r2SCAN gives zircon dysprosium orthovanadate (T/K = 600) a cubic forces at classical thermal displacements percent of harmonic of 19, a four phonon percent of heat carrying phonons scattering of 12 and a tunnelling percent of conductivity of 12. r2SCAN gives RbBe2(BO3)F2 [R-3c] (at 300 K) a cubic forces at classical thermal displacements percent of harmonic of 14, a four phonon percent of heat carrying phonons scattering of 19 and a tunnelling percent of conductivity of 8. r2SCAN+rVV10 predicts that the barium bismuth oxide Ba4Bi2O [I4mm, tetragonal] (T/K = 300) has a cubic forces at classical thermal displacements percent of harmonic of 19, a four phonon percent of heat carrying phonons scattering of 12 and a tunnelling percent of conductivity of 7. r2SCAN predicts that Ba5(BO3)3F [Pnma] (at 300 K) has a cubic forces at classical thermal displacements percent of harmonic of 15, a four phonon percent of heat carrying phonons scattering of 13 and a tunnelling percent of conductivity of 40. r2SCAN predicts that the gadolinium manganese aluminum sulfide Gd3MnAlS7 [P6_3, hexagonal] (T/K = 600) has a cubic forces at classical thermal displacements percent of harmonic of 25, a four phonon percent of heat carrying phonons scattering of 10 and a tunnelling percent of conductivity of 28. r2SCAN+rVV10 predicts that Au3F8 [P21/c] (at 300 K) has a cubic forces at classical thermal displacements percent of harmonic of 18, a four phonon percent of heat carrying phonons scattering of 15 and a tunnelling percent of conductivity of 16. r2SCAN gives intermetallic Pt2Al3 [P-3m1, trigonal] (T/K = 600) a cubic forces at classical thermal displacements percent of harmonic of 25, a four phonon percent of heat carrying phonons scattering of 10 and a tunnelling percent of conductivity of 3. r2SCAN gives the lanthanum zinc platinum oxide La2ZnPtO6 [P2_1/c, monoclinic] (T/K = 600) a cubic forces at classical thermal displacements percent of harmonic of 24, a four phonon percent of heat carrying phonons scattering of 11 and a tunnelling percent of conductivity of 26. r2SCAN+U predicts that nickel(II) stannate (NiSnO3) [R3c, rhombohedral] (T/K = 600) has a cubic forces at classical thermal displacements percent of harmonic of 21, a four phonon percent of heat carrying phonons scattering of 5 and a tunnelling percent of conductivity of 5. r2SCAN gives the calcium bismuth oxide CaBi2O6 [P-31m, trigonal] (T/K = 300) a cubic forces at classical thermal displacements percent of harmonic of 15, a four phonon percent of heat carrying phonons scattering of 4 and a tunnelling percent of conductivity of 3. r2SCAN predicts that half-Heusler LuNiSb [F-43m] (at 300 K) has a cubic forces at classical thermal displacements percent of harmonic of 14, a four phonon percent of heat carrying phonons scattering of 6 and a tunnelling percent of conductivity of 0.00. r2SCAN+rVV10 predicts that 1T-zirconium(IV) selenide (T/K = 600) has a cubic forces at classical thermal displacements percent of harmonic of 26, a four phonon percent of heat carrying phonons scattering of 12 and a tunnelling percent of conductivity of 3.